formula, case, method, remark, result
Cs adatom on free-standing 1H-MoSe2 monolayer with a Mo monovacancy, where it lands, r2SCAN+rVV10, -, "Bader charge of Cs 0.89 e; Hirshfeld atomic spin moment, Cs 0.02 μB; total magnetisation 5 μB; nearest-neighbor Cs–Se distance 3.49 Å"
the gas-phase ion-pair formation e⁻ + PtF5 → PtF4⁺ + F⁻ + e⁻, -, CCSD(T)//ωB97X-D3(BJ), not checked against measurements, thermodynamic threshold (T = 0 K) 10.67 eV
α-cristobalite SiO2(101) surface with 4.9 single silanol groups per nm², "N atom (in C9H17N2O3Ti; bonded to 2 C and Ti; one of 2 alike) of the adsorbed product of the step O-Ti(C5H5)(NMe2)2* + O3 → O-Ti(NMe2)2(C5H5O3)* (earlier: TiCp(NMe2)3 binds at O-H and loses NMe2 as HNMe2), coverage 0.61 per nm²", r2SCAN ΔSCF on r2SCAN+rVV10 geometries, "its lab check passed, but had no case like this; the product may have lower forms", "N 1s core ionization energy (relative to the vacuum level of the surface with no adsorbate, calibrated using one experimental peak) 403.75 eV"
gaseous GaH2(hmds), name: (bis(trimethylsilyl)amido)dihydridogallium, binary-encounter-Bethe (BEB) theory on G0W0 levels//ωB97X-D3(BJ), not checked against measurements, incident electron energy at maximum ionization cross section 70 eV
Co(tmeda)Cl2 adsorbed on Co/Si-terminated CoSi(100) precovered with 3.8 I per nm², "1.56 nm² cell, tmeda: tetramethylethylenediamine", rev-vdW-DF2, the search may have missed a lower arrangement of the layer, "shortest Co-Si distance (adsorbate Co, surface Si) 2.46 Å; shortest Cl-Co distance (adsorbate Cl, surface Co) 2.23 Å; length of the Co–N bond in the adsorbed state 2.13 Å; length of the longest C-N bond within the adsorbed species 1.49 Å; r(C–C) within the adsorbate 1.51 Å; length of the longest Co-Cl bond within the adsorbed species 2.33 Å"
ligand-exchange pathway from Al(CH3)2Cl + SnCl4 to Al(CH3)Cl2 + Sn(CH3)Cl3 in the gas phase, -, transition-state theory with Eckart tunneling on ωB97M-V//ωB97X-D3(BJ), "not checked against measurements; overstated, as the saddle lies below the reactants", log₁₀ of the second-order rate constant (cm³ molecule⁻¹ s⁻¹) in the infinite-pressure limit at 100 °C -15.6; log₁₀ of the second-order rate constant (cm³ molecule⁻¹ s⁻¹) in the infinite-pressure limit at 200 °C -15.5; log₁₀ of the second-order rate constant (cm³ molecule⁻¹ s⁻¹) in the infinite-pressure limit at 300 °C -15.4; log₁₀ of the second-order rate constant (cm³ molecule⁻¹ s⁻¹) in the infinite-pressure limit at 400 °C -15.3
clean Ge(001)-(2×1) apart from the reaction site, "reaction SbH* → Sb* + H* (decomposition of an adsorbed fragment; the group's H moves to a surface Ge atom that is three or more bonds from its site) bridging neighbouring atoms of two dimers in one row (Ge and Ge), 2.56 nm² cell", RPBE//r2SCAN+rVV10, not checked against measurements, energy of the products relative to the reactants -0.22 eV
reaction Al(EtCp)(CH3)2* → Al(EtCp)(CH3)* + CH3* on Al-terminated RuAl(100), -, rev-vdW-DF2, "this method missed its lab check; an adsorbate's ring lies on the surface, and has nearly left its metal", activation energy (E_a) relative to the adsorbed reactant state 0.95 eV